Simulation summary

- amorphous Si84Sc16 oxynitride with 22% N: HSE06 (remark: a learned potential made the glass) calculated bandgap with tail states 4.73 eV
- amorphous aluminum silicon oxynitride (Al₀.₅₁Si₀.₄₉O₁.₀₀₄N₀.₄₉₄): HSE06 (remark: a learned potential made the glass) calculated bandgap with tail states 4.57 eV
- amorphous Si52Sr30Y18 oxide: r2SCAN (remark: a learned potential made the glass) calculated bandgap with tail states 4.53 eV
- amorphous silicon aluminum yttrium oxynitride (Si₀.₅₈Al₀.₂₈Y₀.₁₄O₀.₉₇₁N₀.₅₄₆): HSE06 (remark: a learned potential made the glass) calculated bandgap with tail states 4.66 eV
- amorphous Si93Ti7 oxide: HSE06 (remark: a learned potential made the glass) calculated bandgap with tail states 5.55 eV
- amorphous silicon aluminum oxynitride (Si₀.₈₃Al₀.₁₇O₁.₁₆₆N₀.₅): HSE06 (remark: a learned potential made the glass) calculated bandgap with tail states 4.93 eV
- a-Al₀.₃₈La₀.₃₈Si₀.₂₄O₁.₆₂: HSE06 (remark: a learned potential made the glass) calculated bandgap with tail states 5.43 eV
- a-Al₀.₅₅Si₀.₄₅O₁.₇₂: r2SCAN (remark: a learned potential made the glass) calculated bandgap with tail states 4.34 eV
- amorphous La50Al40Si10 oxide: r2SCAN (remark: a learned potential made the glass) calculated bandgap with tail states 4.25 eV
- a-Si₀.₇₁Al₀.₂₉O₁.₈₆: HSE06 (remark: a learned potential made the glass) calculated bandgap with tail states 5.94 eV
- amorphous silicon aluminum lanthanum oxynitride (Si₀.₇Al₀.₂₄La₀.₀₆O₁.₄₃₉N₀.₂₇₄): HSE06 (remark: a learned potential made the glass) calculated bandgap with tail states 4.85 eV
- amorphous aluminum silicon scandium oxynitride (Al₀.₃₆Si₀.₃₅Sc₀.₂₉O₁.₁₉₈N₀.₃₁₈): HSE06 (remark: a learned potential made the glass) calculated bandgap with tail states 4.31 eV
- a-Si₀.₃₆Mg₀.₂₅Y₀.₂₄La₀.₁₅O₁.₅₅: HSE06 (remark: a learned potential made the glass) calculated bandgap with tail states 5.52 eV
- a-Al₀.₅Si₀.₃₅La₀.₁₅O₁.₆₈: HSE06 (remark: a learned potential made the glass) calculated bandgap with tail states 5.46 eV
- amorphous silicon aluminum yttrium tantalum oxynitride (Si₀.₃₉Al₀.₃Y₀.₁₉Ta₀.₁₂O₁.₃₂N₀.₃₃): r2SCAN (remark: a learned potential made the glass) calculated bandgap with tail states 3.36 eV
- amorphous Si76Sc14Mg10 oxynitride with 15% N: HSE06 (remark: a learned potential made the glass) calculated bandgap with tail states 4.86 eV
- a-Si₀.₅₈La₀.₂₈Y₀.₁₄O₁.₇₉: HSE06 (remark: a learned potential made the glass) calculated bandgap with tail states 5.83 eV
- a-Si0.53Al0.28Y0.14Ti0.05O0.97N0.55: HSE06 (remark: a learned potential made the glass) calculated bandgap with tail states 3.81 eV